First-principles data

* monoclinic Pb2TiO(SeO3)2ClF (No. 4): r2SCAN elastic modulus c44 25.8 GPa, elastic modulus c55 24.5 GPa, elastic modulus c66 30.3 GPa, elastic modulus c15 8.0 GPa, elastic modulus c25 5.8 GPa, elastic modulus c35 6.0 GPa
* orthorhombic SrCaZnBi2 (No. 36): r2SCAN+rVV10 elastic modulus c44 15.2 GPa, elastic modulus c55 28.2 GPa, elastic modulus c66 38.5 GPa
* Pd2PtZn (P4/mmm): r2SCAN orbital-resolved DOS at EF for Pd 4d (eV⁻¹ per Pd atom) 1.14, orbital-resolved DOS at EF for Pt 5d (eV⁻¹ per Pt atom) 1.07, orbital-resolved DOS at EF for Zn 3d (eV⁻¹ per Zn atom) 0.017
* Ba2Sr3Al5Sn (P-6m2): r2SCAN formation enthalpy -0.4 eV atom⁻¹
* NaCu2TaSe4 (P-42m): r2SCAN+rVV10 conduction-band density-of-states effective mass 1.7 mₑ, effective density of states at the conduction band edge at 300 K 5.6e+19 cm⁻³, energy difference between the first and second conduction bands 0.64 eV, hole effective mass mp* 0.82 mₑ, valence band DOS mass 2.2 mₑ, effective density of states in the valence band at 300 K 8.1e+19 cm⁻³
* hexagonal Ba2Pd2SbAs (No. 187): r2SCAN+rVV10 orbital-resolved DOS at EF for Ba 5d (eV⁻¹ per Ba atom) 0.30, orbital-resolved DOS at EF for Pd 4d (eV⁻¹ per Pd atom) 0.53, orbital-resolved DOS at EF for Sb 5s (eV⁻¹ per Sb atom) 0.023, orbital-resolved DOS at EF for Sb 5p (eV⁻¹ per Sb atom) 1.35, orbital-resolved DOS at EF for As 4s (eV⁻¹ per As atom) 0.020, orbital-resolved DOS at EF for As 4p (eV⁻¹ per As atom) 0.75
* YMgInTe3 (Cmcm): r2SCAN+rVV10 shifted to the HSE06 gap theoretical E_onset − Eg 0.72 eV, optical absorption edge at 10 μm⁻¹ (direct transitions only) 2.67 eV, α_dir(589 nm) 0.16 per μm, ideal solar cell efficiency for a 0.5 μm thick absorber with direct absorption only 11.6 %
* orthorhombic Hf2ZrCoIr2Al3 (No. 38): r2SCAN ⟨q_Bader⟩(Hf) 1.65 e, ⟨q_Bader⟩(Zr) 1.61 e, ⟨q_Bader⟩(Co) -3.01 e, ⟨q_Bader⟩(Ir) -2.99 e, ⟨q_Bader⟩(Al) 1.37 e